Pt<sub>3</sub>Pd<sub>5</sub> [R-3m] / r²SCAN + SOC / magnetic anisotropy constant K: 2.14 MJ/m³ / magnetocrystalline energy: 0.20 meV per magnetic atom / anisotropy field B<sub>a</sub>: 17 T / magnetic hardness parameter κ: 5.17 / BH_max limit: 20 kJ/m³ / total spin magnetisation (μ₀M_spin): 0.32 T
Cu<sub>3</sub>Pd<sub>6</sub>Co [P2<sub>1</sub>/m] / r2SCAN / Bader partial charge averaged over Co sites: 0.54 e / Bader partial charge averaged over Pd sites: -0.22 e / Bader partial charge averaged over Cu sites: 0.25 e
K4Ba2GeP4 [Cc] / r²SCAN+rVV10 / Bader partial charge averaged over K sites: 0.74 e / Bader partial charge averaged over Ba sites: 1.31 e / Bader partial charge averaged over Ge sites: 0.55 e / Bader partial charge averaged over P sites: -1.53 e
C18H28N2O9 [C2] / r²SCAN+rVV10 / effective mass of electrons: 6.40 m_e